Compound; Case; Theory; E(+1/-1) - E_VBM [eV]
α-quartz silicon dioxide; Hf_Si-F_O associate; DFT-r2SCAN; 4.30